PBEsol predicts that tetragonal Pd3CuGa2 [P4/mmm] has a ρλ along the c-axis of 18.70 10⁻¹⁶ Ω m².